Calculated properties

Within r2SCAN+rVV10, m-ZrO2 (P21/c) with Si on 6.25% of cation sites, dopants filling adjacent cation planes in turn normal to the polar-phase b axis (Zr30Si2O64 cell at its equilibrium lattice parameters) (remark: not checked against measurements; the monoclinic phase is strongly distorted) is found to have an arithmetic mean of the Voigt and Reuss bulk moduli of 199 GPa and a shear modulus (Voigt–Reuss–Hill average) of 87 GPa.
The reaction Mo(PhEt)2 → C16H19Mo* + H* (by C-H scission, on the surface's metal atoms; Mo(PhEt)2 = bis(ethylbenzene)molybdenum) at a full inhibitor layer of aniline (bound by aniline → C6H6N* + ½ H2; 4.5 per nm²), less one molecule per cell, on pristine TiN(100) (1.78 nm² of surface per supercell) was studied in r2SCAN+rVV10 (remark: other bonds change too), where its r‡(C–H) for the reacting atoms equals 1.53 Å, its r‡(H–Ti) for the reacting atoms equals 2.58 Å and its r‡(C–Ti) for the reacting atoms equals 2.53 Å.
The initial uptake of HfCl4 after the inhibitor (dimethylamino)trimethylsilane (100 Pa; a full layer wherever it stays) on bare W(110) versus amorphous Si3N4 with surface densities of 4.3 nm⁻² NH2 and 4.3 nm⁻² NH (precursor gas at 10 Pa) was studied in transition-state theory on optB88-vdW//r2SCAN+rVV10 (no better than guessing on published processes) (remark: r2SCAN+rVV10 missed its lab check on sticking probabilities; first steps on ideal surfaces, not a film's selectivity; one patch of a glass that a learned potential made; the slab has a lower form; this approach missed its lab check on selectivity; uptake on Si3N4 may be too high; uptake on W(110) is rough), where its log10(R_W(110)/R_Si3N4) for uptake at 150 °C equals -5.7 and its log10(R_W(110)/R_Si3N4) for uptake at 250 °C equals -5.5.
Within PBEsol on r2SCAN geometries, slip by 1/2[1-11] on (110) in Ru1 Ti1 in Pm-3m, No. 221 (remark: not checked against measurements) is found to have an unstable stacking fault energy γ_usf with in-plane relaxation also allowed of 1646 mJ/m².